Formula & Space group & Theory & Remark & Energy of mixing ΔE_mix (reference states: CsNaMg2Sb2 and CsNaMg2As2, both in space group P4mm) [meV/atom] \\
\hline
orthorhombic CsNaMg2SbAs & Imm2, No. 44 & r2SCAN+rVV10 & doubtful: it includes the strain energy of another functional's geometry & 7.517 \\